The reaction O-[C6H15Si]* + Hf(NMe2)4 → O-Hf(NMe2)3* + [C6H15Si]NMe2 (Hf(NMe2)4 = tetrakis(dimethylamido)hafnium) at a full inhibitor layer of butyl(dimethylamino)dimethylsilane (bound by SiMe2(nBu)(NMe2) + H* → SiC6H15* + C2H7N; 2.1 per nm²), less one molecule per cell, on amorphous SiO<sub>2</sub> with 4.1 OH per 100 Å² of surface (in-plane cell area 1.45 nm²) was studied in r2SCAN+rVV10 (remark: an unconfirmed saddle; one patch of a glass that a learned potential made; the slab has a lower form), where its r‡(Si–N) for the reacting atoms equals 2.37 angstrom, its r‡(Hf–O) for the reacting atoms equals 2.56 angstrom, its r‡(Si–O) for the reacting atoms equals 1.77 angstrom and its r‡(Hf–N) for the reacting atoms equals 2.23 angstrom.